Calculated properties

At the HSE06 on r2SCAN geometries level, an O atom (bonded to 3 In and 1 Zn; 3.20 Å from the defect) at an O vacancy holding two H (charge +2; as one H on metal and a hydroxyl; the missing O was bonded to 2 In, 1 Ga and 1 Zn; nearest metals In at 2.1 Å, Zn at 2.2 Å, In at 2.2 Å, Ga at 2.4 Å and Ga at 3.7 Å) in amorphous InGaZnO_x (In/Ga/Zn molar ratio 10/1/1) (remark: such values missed their lab check; a learned potential made the glass) shows a ¹⁷O quadrupole coupling constant (C_Q) of -1.75 MHz. According to LAK on r2SCAN geometries, an O atom (bonded to 1 In and 2 Zn; 3.42 Å from the defect) at interstitial H (charge +1; as a hydroxyl; nearest metals Zn at 2.4 Å, In at 2.5 Å, Zn at 2.6 Å, Ga at 3.3 Å and Ga at 3.7 Å) in low-density a-InGaZnO₄ (ρ = 4.75 g/cm³) (remark: such values missed their lab check; a learned potential made the glass) has a ¹⁷O quadrupole coupling constant (C_Q) of 5.14 MHz. At the DFT-r2SCAN level, an O atom (bonded to 1 In and 2 Zn at 1.90 to 2.04 Å) in non-crystalline In-Zn oxide of metal composition In:Zn = 1:2 (pristine, quenched model 2) (remark: such values missed their lab check; a learned potential made the glass; the sign means little, as η is near 1) shows a ¹⁷O quadrupole coupling constant (C_Q) of 4.78 MHz and an EFG asymmetry parameter η of 0.97. According to r2SCAN with semicore states, an O atom (bonded to 4 In at 2.17 to 2.28 Å) in amorphous In-Zn oxide (In:Zn = 5:1) (defect-free, quenched sample 1) (remark: such values missed their lab check; a learned potential made the glass) has a ¹⁷O quadrupole coupling constant (C_Q) of 2.94 MHz. At the HSE06 on r2SCAN geometries level, an O atom (bonded to 1 In, 1 Ga and 1 Zn at 1.79 to 2.05 Å) in amorphous InGaZnO_x (In/Ga/Zn molar ratio 2/1/1) (pristine, quenched model 2) (remark: such values missed their lab check; a learned potential made the glass) shows a ¹⁷O quadrupole coupling constant (C_Q) of 5.68 MHz. According to DFT-r2SCAN, an O atom (bonded to 1 In, 1 Ga and 2 Zn; 3.75 Å from the defect) at interstitial H (charge -1; as a hydroxyl; nearest metals Ga at 2.4 Å, Zn at 2.5 Å, Zn at 2.6 Å, Zn at 2.7 Å and Ga at 2.9 Å) in amorphous In-Ga-Zn oxide (In:Ga:Zn = 1:3:6) (remark: such values missed their lab check; a learned potential made the glass; metals trap two of the electrons, and in HSE06 such forms are almost never as stable as charge +1; includes a lasting rearrangement of the glass) has a ¹⁷O quadrupole coupling constant (C_Q) of 2.16 MHz and an EFG asymmetry parameter η of 0.71. According to LAK on r2SCAN geometries, an O atom (bonded to 2 In and 2 Zn; 3.55 Å from the defect) at an O vacancy holding one H (charge +1; as H on metal; the missing O was bonded to 3 In and 1 Ga; nearest metals Ga at 1.8 Å, In at 2.4 Å, In at 2.5 Å, In at 2.5 Å and Ga at 3.6 Å) in amorphous In-Ga-Zn oxide (In:Ga:Zn = 2:1:2) (remark: such values missed their lab check; a learned potential made the glass) has a ¹⁷O quadrupole coupling constant (C_Q) of 1.89 MHz. At the HSE06 on r2SCAN geometries level, an O atom (bonded to 1 In and 2 Ga; 3.36 Å from the defect) at an O vacancy holding two H (charge +2; as one H on metal and a hydroxyl; the missing O was bonded to 2 In, 1 Ga and 1 Zn; nearest metals Ga at 1.7 Å, In at 2.2 Å, Zn at 2.6 Å, In at 2.7 Å and Ga at 3.7 Å) in amorphous InGaZnO_x (In/Ga/Zn molar ratio 1/3/2) (remark: such values missed their lab check; a learned potential made the glass) shows a ¹⁷O quadrupole coupling constant (C_Q) of 5.49 MHz. According to DFT-r2SCAN, an O atom (bonded to 2 In, 1 Ga and 1 Zn; 3.82 Å from the defect) at interstitial H (charge -1; as a hydroxyl; nearest metals In at 2.5 Å, In at 2.7 Å, Ga at 2.8 Å, In at 2.8 Å and In at 2.9 Å) in amorphous InGaZnO_x (In/Ga/Zn molar ratio 2/2/1) (remark: such values missed their lab check; a learned potential made the glass; metals trap two of the electrons, and in HSE06 such forms are almost never as stable as charge +1) has a ¹⁷O quadrupole coupling constant (C_Q) of -3.31 MHz and an EFG asymmetry parameter η of 0.88. According to HSE06 on r2SCAN geometries, an O atom (bonded to 2 In and 2 Zn; 3.95 Å from the defect) at interstitial H (charge -1; as a hydroxyl; nearest metals Zn at 2.4 Å, Ga at 2.5 Å, In at 2.6 Å, In at 2.7 Å and In at 2.8 Å) in amorphous InGaZnO_x (In/Ga/Zn molar ratio 5/1/3) (remark: such values missed their lab check; a learned potential made the glass; metals trap two of the electrons, and in HSE06 such forms are almost never as stable as charge +1) has a ¹⁷O quadrupole coupling constant (C_Q) of 3.49 MHz. According to HSE06 on r2SCAN geometries, an O atom (bonded to 1 In and 3 Zn; 2.99 Å from the defect) at interstitial H (charge -1; as a hydroxyl; nearest metals In at 2.3 Å, Zn at 2.4 Å, Zn at 2.6 Å, In at 2.7 Å and Zn at 2.7 Å) in non-crystalline In-Zn oxide of metal composition In:Zn = 1:3 (remark: such values missed their lab check; a learned potential made the glass; it may ionize in a larger cell; metals trap two of the electrons, and in HSE06 such forms are almost never as stable as charge +1; the sign means little, as η is near 1) has a ¹⁷O quadrupole coupling constant (C_Q) of -3.61 MHz. At the DFT-r2SCAN level, an O atom (bonded to 3 Zn; to 4 Zn without the defect; 2.55 Å from the defect) at an O vacancy holding one H (charge +1; as H on metal; the missing O was bonded to 1 In and 4 Zn; nearest metals Zn at 1.8 Å, Zn at 2.2 Å, In at 2.2 Å, Zn at 2.6 Å and Zn at 2.7 Å) in non-crystalline In-Zn oxide of metal composition In:Zn = 1:5 (remark: such values missed their lab check; a learned potential made the glass) shows a ¹⁷O quadrupole coupling constant (C_Q) of 3.23 MHz and an EFG asymmetry parameter η of 0.10. According to LAK on r2SCAN geometries, an O atom (bonded to 3 Ga; 2.89 Å from the defect) at an O vacancy holding one H (charge -1; as H on metal; the missing O was bonded to 1 In and 2 Ga; nearest metals Ga at 1.9 Å, In at 2.0 Å, Ga at 2.4 Å, Ga at 3.4 Å and Ga at 3.6 Å) in non-crystalline In-Ga oxide of metal composition In:Ga = 1:5 (remark: such values missed their lab check; a learned potential made the glass; metals trap two of the electrons, and in HSE06 such forms are almost never as stable as charge +1) has a ¹⁷O quadrupole coupling constant (C_Q) of 5.02 MHz. At the DFT-r2SCAN level, an O atom (bonded to 2 In and 2 Ga; 2.43 Å from the defect) at interstitial H (charge -1; as H on metal; nearest metals In at 1.9 Å, In at 1.9 Å, Zn at 2.7 Å, In at 3.2 Å and In at 3.3 Å) in amorphous InGaZnO_x (In/Ga/Zn molar ratio 3/2/1) (remark: such values missed their lab check; a learned potential made the glass; usually not the lowest form at this charge) shows a ¹⁷O quadrupole coupling constant (C_Q) of 3.84 MHz and an EFG asymmetry parameter η of 0.58. At the HSE06 on r2SCAN geometries level, an O atom (bonded to 4 In; 3.47 Å from the defect) at interstitial H (charge +1; as a hydroxyl; nearest metals In at 2.4 Å, In at 2.8 Å, In at 2.8 Å, In at 2.9 Å and Ga at 3.0 Å) in amorphous InGaZnO_x (In/Ga/Zn molar ratio 4/1/1) (remark: such values missed their lab check; a learned potential made the glass) shows a ¹⁷O quadrupole coupling constant (C_Q) of -2.03 MHz. According to r2SCAN with semicore states, an O atom (bonded to 3 In at 2.09 to 2.22 Å) in amorphous In2O3 (defect-free, quenched sample 1) (remark: such values missed their lab check; a learned potential made the glass) has a ¹⁷O quadrupole coupling constant (C_Q) of -2.98 MHz.